First-principles data

[r2SCAN meta-GGA] Rh3Pt(110) surface (P4/mmm), thickness t = 5.7 Å: mean nearest-neighbor separation = 2.643 Å, extent of the slab's atomic coordinates along the surface normal = 3.768 Å, minimum distance between any two atoms = 2.615 Å
[r2SCAN meta-GGA] BaSi2 (P4332), (001) surface, 5.0 Å film: mean nearest-neighbor separation = 2.633 Å, extent of the slab's atomic coordinates along the surface normal = 3.573 Å, minimum distance between any two atoms = 2.311 Å
[r2SCAN meta-GGA] Ca3PtAl3Sn2(10-10) surface (P-62m), thickness t = 12.5 Å: mean nearest-neighbor separation = 2.820 Å, extent of the slab's atomic coordinates along the surface normal = 11.41 Å, minimum distance between any two atoms = 2.649 Å
[r2SCAN meta-GGA] ZrW4Mo5(110) surface (P4/mmm), thickness t = 6.7 Å: mean nearest-neighbor separation = 2.673 Å, extent of the slab's atomic coordinates along the surface normal = 4.828 Å, minimum distance between any two atoms = 2.618 Å
[r2SCAN meta-GGA] HfMoN2 (P-6m2), (11-20) surface, 8.8 Å film: mean nearest-neighbor separation = 2.119 Å, extent of the slab's atomic coordinates along the surface normal = 7.541 Å, minimum distance between any two atoms = 2.017 Å
[HSE06 hybrid DFT] ZnAlAsSe(11-20) surface (R3m), thickness t = 8.0 Å: mean nearest-neighbor separation = 2.410 Å, extent of the slab's atomic coordinates along the surface normal = 6.554 Å, minimum distance between any two atoms = 2.374 Å
[r2SCAN meta-GGA] ScHfNi (Pnma), (001) surface, 15.3 Å film: mean nearest-neighbor separation = 2.491 Å, extent of the slab's atomic coordinates along the surface normal = 14.12 Å, minimum distance between any two atoms = 2.402 Å
[r2SCAN meta-GGA] In2AsSb (I-42d), (110) surface, 6.7 Å film: mean nearest-neighbor separation = 2.682 Å, extent of the slab's atomic coordinates along the surface normal = 5.183 Å, minimum distance between any two atoms = 2.610 Å
[r2SCAN meta-GGA] Mg5HfAg4(110) surface (P4/mmm), thickness t = 8.9 Å: mean nearest-neighbor separation = 2.827 Å, extent of the slab's atomic coordinates along the surface normal = 7.079 Å, minimum distance between any two atoms = 2.758 Å
[r2SCAN meta-GGA] SrScPd2Al(100) surface (I-4m2), thickness t = 8.5 Å: mean nearest-neighbor separation = 2.675 Å, extent of the slab's atomic coordinates along the surface normal = 6.556 Å, minimum distance between any two atoms = 2.481 Å
[GGA-PBEsol] hexagonal close-packed elemental tin(0001) surface, thickness t = 10.6 Å: mean nearest-neighbor separation = 3.241 Å, extent of the slab's atomic coordinates along the surface normal = 8.082 Å, minimum distance between any two atoms = 3.241 Å
[r2SCAN meta-GGA] CaRh2Ge2(100) surface (I4/mmm), thickness t = 4.1 Å: mean nearest-neighbor separation = 2.496 Å, extent of the slab's atomic coordinates along the surface normal = 2.446 Å, minimum distance between any two atoms = 2.378 Å
[r2SCAN meta-GGA] BaAgAsTe3 (P21/m), (110) surface, 11.6 Å film: mean nearest-neighbor separation = 2.825 Å, extent of the slab's atomic coordinates along the surface normal = 11.14 Å, minimum distance between any two atoms = 2.592 Å
[GGA-PBEsol] Rb2O, (10-10) film, about 14 Å thick, with K for the outermost Rb: mean nearest-neighbor separation = 2.626 Å, separation of the outermost nuclei along the surface normal = 13.05 Å, nearest-neighbour separation between a substitutional atom and the host film = 2.494 Å
[r2SCAN meta-GGA] LaCu3Ge2 (P63/mmc), (10-10) surface, 7.1 Å film: mean nearest-neighbor separation = 2.481 Å, extent of the slab's atomic coordinates along the surface normal = 5.904 Å, minimum distance between any two atoms = 2.290 Å
[r2SCAN meta-GGA] CoCu2(11-20) surface (P-6m2), thickness t = 7.4 Å: mean nearest-neighbor separation = 2.407 Å, extent of the slab's atomic coordinates along the surface normal = 6.167 Å, minimum distance between any two atoms = 2.320 Å